DFT results

compound  case  theory  remark  result
clean Si-Co-Si trilayer-terminated CoSi₂(111) with adsorbed HfCl₄  coverage 0.91 per nm², reacted: split into HfCl3 (on Co and Si) and Cl (on Co and Si), 1 Hf-Cl bond opened  rev-vdW-DF2  not checked against measurements; other products may be lower  adsorption energy with surface reaction, referenced to the gas-phase molecule (exothermic negative) -1.17 eV
Al₀.₆₇Sc₀.₃₃N (wurtzite), Zn content 8.33% and Hf content 8.33% of cation sites  stress-free, one quasi-random Al24Sc16Hf4Zn4N48 cell  r2SCAN+rVV10  -  ECN of Al 3.9; mean bond length of aluminum atoms 1.906 Å; ECN of Sc 4.0; mean bond length of scandium atoms 2.085 Å; ECN of Hf 4.0; mean bond length of hafnium atoms 2.055 Å